Calculated properties

r²SCAN gives TiMo (#65) a B0 of 184 GPa.
In the lab, PbTiO3 (P4mm) shows a density of 7.78 g/cm³ (ceramic). r²SCAN+rVV10 gives cubic lead titanium oxide a calculated density of 8.33 g/cc, a formation energy with respect to competing phases of 19 meV per atom and a cohesion energy of 5.90 eV per atom.
r²SCAN+rVV10 predicts that ordered HgTe₀.₈S₀.₂ (#160) has a modulus of elasticity in shear of 12 GPa and a Young modulus of 33 GPa.
r²SCAN, for the best-conducting or the mean polarisation predicts that 1T-palladium disulfide (remark: above a zero of ε1 at 0.39 eV that is too damped to count) has a ħω_p of the lowest plasmon (most conductive polarisation or polarisation average) of 5.95 eV.
isotropic Eliashberg theory in r²SCAN gives Nb₃BeC (#63) a superconducting critical temperature Tc from the isotropic Eliashberg equations of 0.2 K.
Boltzmann equation in r²SCAN predicts that chalcopyrite lithium gallium ditelluride has a wave-like tunneling fraction of the lattice thermal conductivity at 300 K from the Boltzmann transport equation with r2SCAN of 1.30 %, a κL,max/κL,min at 300 K (r2SCAN, BTE) of 1.41, a smallest principal value of the lattice thermal conductivity tensor at 300 K calculated with the r²SCAN functional of 5.75 W m-1 K-1, a r2SCAN Boltzmann-equation mean phonon linewidth relative to frequency at 300 K of 1.07 % and an average κL at 300 K (BTE, r2SCAN) of 6.54 W m-1 K-1.
AMSET without the carriers' screening of phonons (r²SCAN's bands fitted to HSE06's, with spin-orbit coupling) predicts that Ag2ZnIn2S5 (C2221) (temperature: 900, bands: hse06, carriers: holes, doping: 19) has an AMSET hole drift mobility at T = 900 K of 2 cm2/V·s, a μh (AMSET, 900 K, second-best axis) of 3 cm2/V·s, a relative contribution of polar optical phonons to hole scattering in the pure crystal at 900 K of 90 %, an intrinsic hole–polar-phonon scattering rate at 900 K of 344.3 per ps, an AMSET carrier mobility at a p-type doping level of 10¹⁹ cm⁻³ and T = 900 K of 2 cm2/V·s and an AMSET-predicted p-type electrical conductivity at a carrier density of 10¹⁹ cm⁻³ and T = 900 K of 3 S/cm.
r²SCAN gives Ba₂GeAs₂ (#14) an a-axis lattice thermal conductivity at 300 K (r2SCAN, phonon BTE) of 1.44 W m-1 K-1, a r2SCAN lattice thermal conductivity κL in the b direction at 300 K from the phonon Boltzmann equation of 1.55 W m-1 K-1, a lattice thermal conductivity along the c axis at 300 K (BTE, r2SCAN) of 1.54 W m-1 K-1, a mean free path above which phonons carry half of the heat at 300 K (Boltzmann transport, r²SCAN) of 27.1 nm, a κL (avg., isotopically pure, 300 K, r2SCAN-BTE) of 1.53 W m-1 K-1 and a r2SCAN BTE 4ph share of heat-carrying phonon scattering at T = 300 K of 5.7 %.
r²SCAN gives RbHfTe₂ (#166) (no spin) a calculated density of 6.62 g/cc, a cohesion energy of 3.96 eV per atom and a total DOS at the Fermi energy of 0.532 per eV per atom.
anisotropic Eliashberg theory in PBEsol gives platinum digermanide (PtGe₂) (#58) a superconducting transition temperature from anisotropic Eliashberg theory of 0.3 K.
HSE06+D3 predicts that NaLiS (#129) has a computed smallest valence-to-conduction band separation at the same k-point of 4.71 eV, a calculated density of 2.15 g/cc and a formation energy with respect to competing phases of -39 meV per atom.
r²SCAN+rVV10 gives Tl₄PbSe₃ (#140) an atomic volume of 28.2 Å3/atom.
r²SCAN predicts that Ta₂Co (312) (#140) (no spin) has a surface energy per unit area of 2.97 J m-2.
r²SCAN predicts that KNb₄O₆ (#123) has a formation energy from the elements of -2.48 eV per atom.
DD-RSH-CAM predicts that triclinic CaSi₂O₅ has a computed DD-RSH-CAM minimum direct gap minus fundamental gap of 0.25 eV.
r²SCAN predicts that Tb₂PtCu (#11) has a r2SCAN plasma frequency of 3.89 eV, a r2SCAN square-wire resistivity ρ (w = 8 nm, T = 300 K) of 32.0 μΩ·cm, a phonon contribution to the resistivity at 77 K (Ziman formula, r2SCAN meta-GGA) of 5.42 μΩ·cm, a Drude mean free time of electrons at 300 K from the r2SCAN functional of 12.3 fs, a temperature coefficient of the phonon-limited resistivity at 300 K in r2SCAN of 0.345 % per K and a ρ_max/ρ_min over crystal directions of 2.16.